First-principles data

According to optB88-vdW//rev-vdW-DF2, Mo(110) with adsorbed BH2OH (remark: the same calculation in rev-vdW-DF2 missed its lab check on binding energies) has an adsorption Gibbs free energy ΔG_ads(T, p) at T = 200 °C and p = 10 Pa, harmonic approximation of -0.76 eV, an adsorption Gibbs free energy ΔG_ads(T, p) at T = 300 °C and p = 10 Pa, harmonic approximation of -0.49 eV and an adsorption Gibbs free energy ΔG_ads(T, p) at T = 400 °C and p = 10 Pa, harmonic approximation of -0.22 eV.